First-principles data

formula	case	functional	shortest bond length from Co to the ligand's alcohol OH [Å]	longest bond length from Co to the ligand's alcohol OH [Å]	bond length from Co to the ligand's amine N [Å]	shortest bond length from Co to water [Å]	longest bond length from Co to water [Å]
[Co(C$_{2}$H$_{7}$NO)$_{2}$(H$_{2}$O)$_{2}$]³⁺ dissolved in water	octahedral, singlet, ligand bound by 2 alcohol OH and 2 amine N, protonated at coordinated alcohol O ×2; ligand, in any protonation state: ethanolamine	B3LYP-D4/C-PCM with no outer waters	1.920	1.952	1.928	1.927	1.967